phenacite-type germanium(IV) nitride | r2SCAN (remark: doubtful: it includes the strain energy of another functional's geometry) | ΔE_f -0.16 eV per atom [observed: Ge3N4 (phase not stated): formation enthalpy -65.3 kJ/mol (298 K)]
ordered In₀.₅Al₁.₅O₃ (#146) | SevenNet-l3i5+D3(BJ) (machine-learned potential) | ΔE_f -2.69 eV per atom
K₂Na₂OBr₂ (#139) | MACE-MPA-0 (machine-learned potential) (remark: doubtful: it includes the strain energy of another functional's geometry) | ΔE_f -1.50 eV per atom
CoNiGeSi (#11) | PBE (remark: doubtful: it includes the strain energy of another functional's geometry) | ΔE_f -0.38 eV per atom